First-principles data

Cs3KSe6 (Cm) was studied in PET-MAD-S 1.6 (machine-learned potential), where its K_0 equals 12 GPa. Within optB88-vdW, a Sn-for-As substitution in cubic BAs (F-43m, No. 216) (1 of 27 replaced) (remark: doubtful: it includes the strain energy of another functional's geometry) is found to have a substitutional energy of 2.24 eV. the (1 0 0) rutile GeO2 surface (film thickness 8.8 Å) was studied in HSE06@PBE, where its computed minimum direct band gap equals 3.873 eV. When bulk GeO2 (rutile, P42/mnm) is measured, the band gap is 4.68 eV. Neutral As on the P site (site 3 of 3) in a sheet of AsP (36-atom supercell) was studied in r2SCAN+rVV10, where its ionization potential equals 4.68 eV.